compound & space group & functional & E_f [eV/atom] \\
\hline
Nb2MoO6 & P-1 & DFT-r2SCAN & -2.48 \\
ZnGaAlAs2Se & P3m1 & DFT-HSE06 & -0.64 \\
CaRuSiSe5 & Pc & DFT-r2SCAN & -0.92 \\
BiSbF & P2_1/c & r2SCAN+rVV10 & -1.14 \\